Q: What does r2SCAN meta-GGA give for La3MgAg4 in P4/mmm?
A: The CIELAB lightness is 79, the CIELAB red-green coordinate a* is 2, the CIELAB b* (+ yellow, − blue) is 2 and the chroma (C*ab) is 3.

Q: What does r2SCAN meta-GGA give for Zr2GaP in Cmcm?
A: The ΔEf is -1.14 eV atom⁻¹.